Simulation summary

We ran DFT-r2SCAN on the (010) face of ZnBeTe$_2$ (Pmc2$_1$) (7.1 Å thin film) and found that its electron affinity χ is 3.00 eV.